DD-PBE0 on HSE06 geometries gives Cu on Si's site in 3C-SiC (F-43m) (3C polytype, charge 0, spin 3/2, about Td symmetry, nucleus: Si with 4 C at 1.89 Å, 5.34 Å from the atom with the most spin, mean of 12 alike) (remark: the isotropic part lacks core polarization) an isotropic part of the ²⁹Si hyperfine tensor of 0.84 MHz and an anisotropic HF interaction constant b for ²⁹Si (defined by A∥ = a + 2b) of -0.11 MHz.